- InB5P6 in #146: GFN1-xTB (tight binding) lowest zone-center optical phonon frequency (negative if imaginary) 96.44 1/cm
- A15 IrV3, +2.25% [001]/[110] shear strain: hybrid DFT (HSE06) (remark: without LO-TO splitting) highest-frequency Γ mode without LO–TO splitting 332 1/cm